Simulation summary

α-quartz germanium dioxide, N replacing O (N_O), charge +1, spin 1, about C1 symmetry, nucleus: O with 2 Ge at 1.74 to 1.75 Å, 3.16 Å from the atom with the most spin by r2SCAN on HSE06 geometries (remark: a lower, rearranged state exists) => ¹⁷O NQCC -7.03 MHz, spin density integrated over the atom's Voronoi cell 0.013 electrons